First-principles data

## Sn2Sc2Mg(100) surface [No. 127], 11.1 Å film
hybrid DFT (HSE06) results
D(E) averaged from about 0.2 eV below to about 0.2 eV above E_F: 0.365 states/eV per atom

## BiNbZr3(100) surface [No. 12], 10.9 Å film
OFR2 results
remark: doubtful: it includes the strain energy of another functional's geometry
surface energy σ: 1.70 J m⁻²

## Ti2NbHfO8 [No. 21], neutral O vacancy defect (next to 1 Hf and 2 Ti), 36-atom cell
hybrid DFT (HSE06) results
D(E) averaged from about 0.4 eV below to about 0.4 eV above E_F: 0.115 states/eV per atom
spin polarization near E_F: 73.38 %
net spin magnetisation per cell: 2.999 μB
max. atomic spin moment m_s: 0.565 μB

## SrMnF5 [C2/c]
DFT-LDA results
remark: not the ground state
max. atomic spin moment m_s: 3.604 μB

## BeP2(001) surface [No. 92], 8.5 Å film
DFT (r2SCAN) results
surface energy σ: 0.82 J m⁻²

## LaYPS [R3m]
DFT (r2SCAN) results
length of lattice vector a: 4.087 Å
lattice constant c: 20.17 Å
D_calc: 4.964 g/cm^3
mean nearest-neighbour distance: 2.852 Å
minimum distance between any two atoms: 2.809 Å

## Ru2TaTi3 [No. 123], Zr substituting for Ta, 1 in 4
OFR2 results
D(E) averaged from about 0.4 eV below to about 0.4 eV above E_F: 0.657 states/eV per atom

## WV2TiN2(100) surface [No. 44], 3.9 Å film
DFT (PBEsol) results
D(E) averaged from about 0.2 eV below to about 0.2 eV above E_F: 0.580 states/eV per atom

## MnTa3 [No. 223], neutral Mn vacancy defect, 32-atom cell
DFT (PBEsol) results
D(E) averaged from about 0.4 eV below to about 0.4 eV above E_F: 1.016 states/eV per atom

## Y2IrNi3As4 [P-4m2]
DFT (PBEsol) results
D(E) averaged from about 0.4 eV below to about 0.4 eV above E_F: 0.493 states/eV per atom

## GaAlIn10P12 [No. 8]
hybrid DFT (HSE06) results
D_calc: 4.523 g/cm^3
mean nearest-neighbour distance: 2.489 Å
length of lattice vector a: 14.28 Å
b lattice parameter: 8.234 Å
lattice constant c: 12.36 Å
β (conventional cell): 125.2 deg

## WTa4C5 [No. 139]
DFT (PBEsol) results
bulk modulus B: 354 GPa